First-principles data

Formula & Space group & Case & Functional & Remark & Result \\
\hline
La2Rh3NiAs4 & P-4m2 & Ge substituting for As (site 3 of 3), 6.25% Ge & r2SCAN meta-GGA & doubtful: the cells may differ in a second way, such as a distortion that only some of them made, so their differences needn't come from the stated change & average distance from the dopant site to its 5 nearest neighbors 2.483 Å \\
FeSi2 & P4/mmm & Ni substituting for Si, 1 in 16 & r2SCAN meta-GGA & doubtful: the result may have an error that comes from the set-up or the analysis & average distance from the dopant site to its 5 nearest neighbors 2.454 Å \\
orthorhombic As2S3 & Pnma & Ge at the As position (Ge_As) (5-fold site), dopant: Ge, 6.25% & r²SCAN+D3(BJ) & - & average distance from the dopant site to its 5 nearest neighbors 2.481 Å \\
tetragonal WO3 & P4/nmm & La at the W position (La_W), substitution level 1/8 & r2SCAN meta-GGA & - & average distance from the dopant site to its 5 nearest neighbors 2.330 Å; change in cell volume per atom 2.909 % \\